Computed values

Task: estimate the WC result for SrCaCu2Sb2 (P-3m1) (remark: doubtful: it includes the strain energy of another functional's geometry).
Answer: E_f -0.7 eV atom⁻¹

Task: estimate the PBE result for Pb2ZrTiO6 (No. 25) (remark: doubtful: it includes the strain energy of another functional's geometry).
Answer: E_f -2.4 eV atom⁻¹